Al3PAs2 (I-4m2) | LDA | elastic stiffness constant C13 58.53 GPa | elastic stiffness constant C33 119.0 GPa | elastic stiffness constant C44 57.92 GPa | ν_H 0.261 | empirical Vickers hardness estimate 6.787 GPa | aggregate compressional wave velocity V_P 6.424 km s⁻¹
Sc3Cu4 (I4/mmm) | PBEsol | elastic stiffness constant C13 73.71 GPa | elastic stiffness constant C33 115.4 GPa | elastic stiffness constant C44 56.20 GPa | maximum atom-resolved spin moment 0.197 μB | ν_H 0.312 | aggregate compressional wave velocity V_P 5.008 km s⁻¹
Sn2SiGeO8 (I-4m2) | r2SCAN | elastic stiffness constant C13 146.2 GPa | elastic stiffness constant C33 444.6 GPa | elastic stiffness constant C44 78.08 GPa | ν_H 0.318 | aggregate compressional wave velocity V_P 7.549 km s⁻¹ | polycrystalline transverse sound velocity 3.900 km s⁻¹
TiRu3 (I4/mmm) | r2SCAN | elastic stiffness constant C13 215.9 GPa | elastic stiffness constant C33 352.6 GPa | elastic stiffness constant C44 138.4 GPa | ν_H 0.337 | aggregate compressional wave velocity V_P 6.171 km s⁻¹ | polycrystalline transverse sound velocity 3.059 km s⁻¹
Ca2BiI (R-3m) | r2SCAN | elastic stiffness constant C13 14.69 GPa | elastic stiffness constant C33 38.53 GPa | elastic stiffness constant C44 13.14 GPa | ν_H 0.259 | aggregate compressional wave velocity V_P 3.082 km s⁻¹ | polycrystalline transverse sound velocity 1.757 km s⁻¹
ZnWN2 (P63/mmc) | r2SCAN | elastic stiffness constant C13 130.9 GPa | elastic stiffness constant C33 514.0 GPa | elastic stiffness constant C44 65.43 GPa | ν_H 0.309 | aggregate compressional wave velocity V_P 6.252 km s⁻¹ | polycrystalline transverse sound velocity 3.284 km s⁻¹
MnNbGaC (P-6m2) | PBEsol | elastic stiffness constant C13 144.6 GPa | elastic stiffness constant C33 275.1 GPa | elastic stiffness constant C44 117.0 GPa | maximum atom-resolved spin moment 0.866 μB | ν_H 0.288 | aggregate compressional wave velocity V_P 6.377 km s⁻¹
Mn2Ti3GaS8 (R-3m), at the lattice parameters of Mn2Cr3GaS8 | PBEsol | elastic stiffness constant C13 69.44 GPa | elastic stiffness constant C33 154.4 GPa | elastic stiffness constant C44 23.07 GPa | maximum atom-resolved spin moment 3.695 μB | ν_H 0.360 | aggregate compressional wave velocity V_P 5.757 km s⁻¹
Sc2MoO6 (I-42m) | WC | elastic stiffness constant C13 119.8 GPa | elastic stiffness constant C33 258.2 GPa | elastic stiffness constant C44 51.06 GPa | ν_H 0.347 | aggregate compressional wave velocity V_P 7.345 km s⁻¹ | polycrystalline transverse sound velocity 3.554 km s⁻¹
BaSrIn2 (R3m) | PBEsol | elastic stiffness constant C13 12.90 GPa | elastic stiffness constant C33 18.97 GPa | elastic stiffness constant C44 18.02 GPa | ν_H 0.235 | aggregate compressional wave velocity V_P 2.661 km s⁻¹ | polycrystalline transverse sound velocity 1.566 km s⁻¹
Ti2Mn2Co2GaAl (P-4m2) | LDA | elastic stiffness constant C13 154.3 GPa | elastic stiffness constant C33 335.3 GPa | elastic stiffness constant C44 119.6 GPa | maximum atom-resolved spin moment 0.794 μB | MCA energy (positive for easy-axis anisotropy) 0.000 meV/atom | magnetocrystalline anisotropy energy density (positive for an easy axis) 0.001 MJ/m³
ZnTiGa2 (P4/mmm), at the lattice parameters of MgTiGa2 | WC | elastic stiffness constant C13 42.27 GPa | elastic stiffness constant C33 163.7 GPa | elastic stiffness constant C44 49.33 GPa | ν_H 0.210 | aggregate compressional wave velocity V_P 4.705 km s⁻¹ | polycrystalline transverse sound velocity 2.852 km s⁻¹
CsScTe2 (P63/mmc), at the lattice parameters of RbScTe2 | r2SCAN | elastic stiffness constant C13 30.30 GPa | elastic stiffness constant C33 76.15 GPa | elastic stiffness constant C44 28.07 GPa | ν_H 0.279 | aggregate compressional wave velocity V_P 3.632 km s⁻¹ | polycrystalline transverse sound velocity 2.010 km s⁻¹
YbPd2Pt (P4/mmm) | PBEsol | elastic stiffness constant C13 130.6 GPa | elastic stiffness constant C33 200.7 GPa | elastic stiffness constant C44 84.87 GPa | ν_H 0.327 | aggregate compressional wave velocity V_P 3.915 km s⁻¹ | polycrystalline transverse sound velocity 1.987 km s⁻¹
ZrCdMg2 (P4/mmm) | PBEsol | elastic stiffness constant C13 50.89 GPa | elastic stiffness constant C33 93.57 GPa | elastic stiffness constant C44 54.88 GPa | ν_H 0.310
Sr3PbS4 (P4/mmm), on the lattice of Sr3CaS4 | r2SCAN | elastic stiffness constant C13 20.83 GPa | elastic stiffness constant C33 144.6 GPa | elastic stiffness constant C44 22.90 GPa | ν_H 0.259 | aggregate compressional wave velocity V_P 4.803 km s⁻¹ | polycrystalline transverse sound velocity 2.738 km s⁻¹